First-principles data

With HSEsol, we obtain for YbHgO2 (P2/c) a calculated smallest direct gap of 0.82 eV, a crystal density of 10.15 g/cm3 and a formation energy with respect to competing phases of 201 meV/atom.
Calculations on Mg2(BO3)(OH) (Ama2) with r2SCAN+rVV10 yield a cell volume per atom of 13.7 A^3/atom.
Calculations on BiSc3O6 (R-3) with r2SCAN+rVV10 yield a total magnetic moment per atom of 0.00 μB per atom.
With r2SCAN+DMFT at 600 K, paramagnetic, we obtain for KCo4O8 (I4/m) (double counting: following, bands: r2scan, kelvin: 600) a paramagnetic DMFT band gap of 0.0 eV, a long-time local moment from DMFT of 0.45 μ_B and an instantaneous local moment (DFT+DMFT) of 1.37 μ_B.